DFT results

We ran HSE06 on Cu on Zn's site next to Li on Zn's site in wurtzite ZnO (space group P63mc) (remark: a level of Li_Zn(0) may be missing; Li_Zn probably holds its hole too weakly here) and found that its binding energy (positive if they attract) (Fermi level at the valence band's top) is 0.44 eV and its binding energy (positive if they attract) (between neutral defects) is 0.64 eV. When a nearest-neighbor V_Al–F_O pair in alpha-Al2O3 is calculated with HSE06 (remark: F_O–v_Al(+3) can rearrange into a lower defect; the host may rearrange around F_O–v_Al(+3); v_Al(+3) can rearrange into a lower defect; the host may rearrange around v_Al(+3); v_Al can rearrange into a lower defect), the binding energy (positive if they attract) (Fermi level at the valence band's top) is 0.26 eV. When a nearest-neighbor Sn_Hf–Ca_Hf pair in monoclinic HfO2 (space group P2_1/c, no. 14) is calculated with HSE06 (remark: some electrons of Ca_Hf–Sn_Hf(-4) may be the host's own), the binding energy (positive if they attract) (Fermi level at the conduction band's bottom) is -0.65 eV. We ran r2SCAN on interstitial H next to interstitial O in β-Si3N4 (space group P63/m) and found that its binding energy (positive if they attract) (H_i(+1) + O_i(0) → H_i–O_i(+1)) is 0.41 eV. We ran HSE06 on a nearest-neighbor V_Be–B_Be pair in wurtzite BeO (remark: some electrons of B_Be–v_Be(-5) may be the host's own; B_Be–v_Be(-5) may not be converged) and found that its binding energy (positive if they attract) (B_Be(-3) + v_Be(-2) → B_Be–v_Be(-5)) is -1.97 eV. We ran r2SCAN on Hf on In's site next to interstitial H in bixbyite In2O3 (space group Ia-3) and found that its binding energy (positive if they attract) (Hf_In(+1) + H_i(+1) → Hf_In–H_i(+2)) is -0.33 eV. We ran r2SCAN on a nearest-neighbor Y_Al–S_N pair in AlN and found that its binding energy (positive if they attract) (S_N(+1) + Y_Al(0) → S_N–Y_Al(+1)) is -0.33 eV and its binding energy (positive if they attract) (S_N(0) + Y_Al(0) → S_N–Y_Al(0)) is -0.15 eV. When a nearest-neighbor Ga_Zr–Al_Zr pair in m-ZrO2 is calculated with HSE06 (remark: the host may rearrange around Al_Zr–Ga_Zr(+2); the host may rearrange around Al_Zr(+1); the host may rearrange around Ga_Zr(+1)), the binding energy (positive if they attract) (Al_Zr(+1) + Ga_Zr(+1) → Al_Zr–Ga_Zr(+2)) is 1.64 eV. When a vacancy of O next to a vacancy of Si in Si2N2O (space group Cmc21) is calculated with HSE06 (remark: v_Si can rearrange into a lower defect), the binding energy (positive if they attract) (between neutral defects) is 3.09 eV. When B on Si's site next to Ga on Si's site in diamond cubic Si (space group Fd-3m) is calculated with HSE06, the binding energy (positive if they attract) (Fermi level at the valence band's top) is 0.20 eV, the binding energy (positive if they attract) (Fermi level at mid-gap) is -0.42 eV, the binding energy (positive if they attract) (Fermi level at the conduction band's bottom) is -0.42 eV and the binding energy (positive if they attract) (between neutral defects) is 0.20 eV. When Ga on Zn's site next to Zn on Ga's site in InGaZnO4 (space group P2/m) (an ordered alloy) is calculated with PBE0, the binding energy (positive if they attract) (Ga_Zn(+1) + Zn_Ga(0) → Ga_Zn–Zn_Ga(+1)) is 0.10 eV and the binding energy (positive if they attract) (Ga_Zn(+1) + Zn_Ga(-1) → Ga_Zn–Zn_Ga(0)) is 0.52 eV. We ran HSE06 on a nearest-neighbor B_Si–B_C pair in 4H-SiC (space group P6_3mc, no. 186) and found that its binding energy (positive if they attract) (B_C(0) + B_Si(0) → B_C–B_Si(0)) is 1.76 eV, its binding energy (positive if they attract) (B_C(0) + B_Si(-1) → B_C–B_Si(-1)) is 0.64 eV and its binding energy (positive if they attract) (B_C(-1) + B_Si(-1) → B_C–B_Si(-2)) is -0.51 eV. We ran HSE06 on a nearest-neighbor V_B–N_B pair in h-BN (remark: the host may rearrange around N_B–v_B(-3); N_B–v_B(-3) may not be converged; the host may rearrange around N_B(-1); v_B(-3) may not be converged; v_B can rearrange into a lower defect) and found that its binding energy (positive if they attract) (Fermi level at the conduction band's bottom) is 0.80 eV. We ran r2SCAN on a nearest-neighbor P_C–O_C pair in diamond (C) and found that its binding energy (positive if they attract) (O_C(+1) + P_C(+1) → O_C–P_C(+2)) is -0.27 eV, its binding energy (positive if they attract) (O_C(0) + P_C(+1) → O_C–P_C(+1)) is 0.95 eV, its binding energy (positive if they attract) (O_C(-1) + P_C(+1) → O_C–P_C(0)) is 2.98 eV and its binding energy (positive if they attract) (O_C(-1) + P_C(0) → O_C–P_C(-1)) is 4.90 eV. We ran HSE06 on a nearest-neighbor C_N–As_N pair in GaN and found that its binding energy (positive if they attract) (Fermi level at mid-gap) is 0.00 eV, its binding energy (positive if they attract) (Fermi level at the conduction band's bottom) is 0.00 eV and its binding energy (positive if they attract) (between neutral defects) is 0.66 eV. We ran HSE06 on C on Si's site next to a vacancy of O in α-quartz SiO2 (space group P3221) and found that its binding energy (positive if they attract) (C_Si(0) + v_O(-1) → C_Si–v_O(-1)) is 1.70 eV. When a nearest-neighbor H_i–Te_As pair in GaAs is calculated with HSE06, the binding energy (positive if they attract) (Te_As(+1) + H_i(+1) → Te_As–H_i(+2)) is -0.39 eV and the binding energy (positive if they attract) (Te_As(+1) + H_i(-1) → Te_As–H_i(0)) is 0.78 eV. When F on O's site next to P on Ge's site in α-quartz GeO2 (space group P3121) is calculated with HSE06 (remark: F_O–P_Ge(0) has rearranged away from the named sites), the binding energy (positive if they attract) (between neutral defects) is 2.19 eV. We ran HSE06 on a nearest-neighbor Hf_Al–Hf_Al pair in rhombohedral perovskite LaAlO3 and found that its binding energy (positive if they attract) (Fermi level at the valence band's top) is -0.24 eV and its binding energy (positive if they attract) (Fermi level at mid-gap) is -0.24 eV. When Al on Hf's site next to Mg on Hf's site in HfZrO4 (space group Pc) (an ordered alloy) is calculated with HSE06 (remark: the host may rearrange around Al_Hf–Mg_Hf(+1); a lower state of Al_Hf–Mg_Hf(+1) may be missing; the host may rearrange around Al_Hf(+1); the host may rearrange around Mg_Hf(+1); a lower state of Mg_Hf(+1) may be missing), the binding energy (positive if they attract) (Fermi level at the host's own trapped hole's level) is 1.31 eV. When a nearest-neighbor Zn_Ga–Be_Ga pair in monoclinic Ga2O3 is calculated with HSE06, the binding energy (positive if they attract) (Be_Ga(0) + Zn_Ga(0) → Be_Ga–Zn_Ga(0)) is 0.74 eV, the binding energy (positive if they attract) (Be_Ga(0) + Zn_Ga(-1) → Be_Ga–Zn_Ga(-1)) is 0.30 eV and the binding energy (positive if they attract) (Be_Ga(-1) + Zn_Ga(-1) → Be_Ga–Zn_Ga(-2)) is -0.33 eV. We ran PBE0 on a nearest-neighbor V_O–Sc_Mg pair in MgO and found that its binding energy (positive if they attract) (Sc_Mg(+1) + v_O(+2) → Sc_Mg–v_O(+3)) is -1.28 eV, its binding energy (positive if they attract) (Sc_Mg(+1) + v_O(+1) → Sc_Mg–v_O(+2)) is -0.63 eV, its binding energy (positive if they attract) (Sc_Mg(+1) + v_O(0) → Sc_Mg–v_O(+1)) is -0.01 eV and its binding energy (positive if they attract) (Sc_Mg(0) + v_O(0) → Sc_Mg–v_O(0)) is 0.54 eV. When Sr on La's site next to Y on La's site in hexagonal La2O3 (space group P-3m1) is calculated with PBE0 (remark: the host may rearrange around Sr_La–Y_La(+1)), the binding energy (positive if they attract) (Sr_La(0) + Y_La(+1) → Sr_La–Y_La(+1)) is 0.21 eV. When Na on Zn's site next to Na on Zn's site in zinc-blende ZnS (space group F-43m) is calculated with HSE06, the binding energy (positive if they attract) (Fermi level at the valence band's top) is 1.58 eV, the binding energy (positive if they attract) (Fermi level at mid-gap) is -0.50 eV, the binding energy (positive if they attract) (Fermi level at the conduction band's bottom) is -0.50 eV and the binding energy (positive if they attract) (between neutral defects) is 1.58 eV.